[r2SCAN with HSE06 band edges] monoclinic lanthanum orthovanadate, molybdenum substitutional on vanadium: unpaired electrons (charge +1) = 0.00, unpaired electrons (charge 0) = 1
[r2SCAN with HSE06 band edges] NaY(PO4)F [C2/m], Na on Y's site (remark: further charges may be stable): unpaired electrons (charge -1) = 1, unpaired electrons (charge -2) = 0.00